Simulation summary

Compound  Symmetry  Case  Method  Remark  Result
amorphous In-Ga-Zn-O (In:Ga:Zn = 1:3:2)  -  Ga atom (bonded to 4 O at 1.82 to 1.88 Å), melt-quench model no. 3, without defects  LAK on r2SCAN geometries  such values missed their lab check; a learned potential made the glass  nuclear quadrupole coupling constant C_Q of ⁷¹Ga 23.3 MHz
amorphous Ga2O3  -  O atom (bonded to 3 Ga; 3.73 Å from the defect) at interstitial H (charge -1; as a hydroxyl; nearest metals Ga at 2.6 Å, Ga at 2.6 Å, Ga at 2.8 Å, Ga at 2.9 Å and Ga at 3.1 Å)  LAK on r2SCAN geometries  such values missed their lab check; a learned potential made the glass; metals trap two of the electrons, and in HSE06 such forms are almost never as stable as charge +1; includes a lasting rearrangement of the glass  ¹⁷O quadrupolar coupling constant C_Q 5.13 MHz
CH$_3$N(CH)CH$_3$ adsorbed on the Ir (111) facet  -  -  rev-vdW-DF2  this method missed its lab check  energy of formation from CH$_4$(g), NH$_3$(g) and H$_2$(g) 1.65 eV
Pt2CdZn  P4/mmm  -  DFT (PBEsol)  not checked against measurements  electron-phonon coupling parameter 0.136; transport electron-phonon coupling constant λ$_{tr}$ along a 0.141; λ$_{tr}$ along the c axis 0.141; ω$_{log}$ 11.4 meV
SiO$_2$  No. 152  low-quartz structure, equal triaxial tension, σ$_1$ = σ$_2$ = σ$_3$  DFT (r2SCAN)  -  triaxial modulus 3B (three times the bulk modulus) 113 GPa
detachment of the CH$_2$CHCHCHCHCH ring from Ru(cyclo[CH$_2$CHCHCHCHCH])* on Ru(0001), with both the ring and Ru remaining adsorbed  -  -  rev-vdW-DF2  this method puts whole depositions too far uphill  ΔE$_{rxn}$ (species adsorbed separately) -0.49 eV
Si vacancy on Si-terminated A15 Mo3Si(210)  -  ideal bulk truncation, energetically most favorable termination  RPBE  not checked against measurements; this ideal face wouldn't be stable in equilibrium  E$_f$^eff at 300 °C (relative to stoichiometric bulk) 1.83 eV
InGaZnO$_4$ quenched into the amorphous state at 3 K ps⁻¹  -  O atom (bonded to 1 In, 1 Ga and 1 Zn; 2.66 Å from the defect) at interstitial H (charge -1; as a hydroxyl; nearest metals Zn at 2.4 Å, Ga at 2.5 Å, In at 2.6 Å, In at 2.7 Å and Zn at 3.0 Å)  DFT (r2SCAN)  such values missed their lab check; a learned potential made the glass; it may ionize in a larger cell; metals trap two of the electrons, and in HSE06 such forms are almost never as stable as charge +1; includes a lasting rearrangement of the glass  ¹⁷O quadrupolar coupling constant C_Q 2.36 MHz; asymmetry parameter η of the electric field gradient tensor 0.62
gaseous WF2⁺  -  cation of: tungsten difluoride  ωB97M-V//ωB97X-D3(BJ)  -  multiplicity of the most stable spin state 4
ZrO$_2$:Ge (Pca2₁, Ge on 9.38% of cation sites)  -  cell relaxed to zero stress, single Zr$_{29}$Ge$_3$O$_{64}$ SQS, lowest-energy polarization inversion path found with no imposed uniformity, 32 f.u.  HSE06 on r2SCAN+rVV10 geometries  the polar phase is strongly distorted  computed energy band gap (at the transition state) 5.67 eV
amorphous In-Ga oxide (In:Ga = 1:1)  -  O atom (bonded to 1 In and 2 Ga; 3.42 Å from the defect) at an O vacancy (charge +2; the missing O was bonded to 3 In and 1 Ga; nearest metals Ga at 2.0 Å, In at 2.3 Å, In at 2.5 Å, In at 2.7 Å and In at 3.3 Å)  DFT (r2SCAN)  not checked against measurements; a learned potential made the glass; without the cell's charged background, about 0.2 eV higher per unit of positive charge; with the core hole its sign may differ  initial-state chemical shift of the O 1s binding energy from its mean in the defect-free film -0.22 eV; initial-state ΔBE(O 1s) vs. the same atom without the defect 0.20 eV
porous carbon-doped oxide (SiCOH) with a methyl-to-silicon ratio of 2:3 (Si$_{27}$C$_{18}$O$_{45}$H$_{54}$ supercell)  -  one Ne atom, diffusion bottleneck in a single cell, its center 2.93 Å from the closest atom of the guest-free glass, closest contact d(Ne–H) = 2.93 Å  r2SCAN on r2SCAN+rVV10 geometries  not checked against measurements; the glass is a bond-switching model; what the saddle joins is unconfirmed; a lower path may be missing  E$_{TS}$ − E$_{gas}$ for permeation (TS: highest point of the easiest path through the glass, gas: free-gas reference state) -0.01 eV; activation energy for diffusion, from the most stable site to the top of the easiest path through the glass 0.04 eV